Computed values

hydroxylated wurtzite ZnO(0001), with 5.6 bridging OH per nm², reaction OH* + AcOH → OAc* + H2O (surface group's replacement), 1.08 nm² cell | r²SCAN+rVV10 (remark: the polar slab has an unscreened field; the product isn't quite the equation's) | interatomic distance of the newly created Zn-O bond in the reaction product: 1.98 angstrom